Calculated properties

- orthorhombic titanium monosilicide (TiSi) (space group Pnma), oxygen trapped by the silicon vacancy, O at a site neighboring 5 Ti: DFT-r2SCAN partial charge on oxygen from Bader analysis -1.32 e, volume of the O atom's Bader basin 11.1 Å3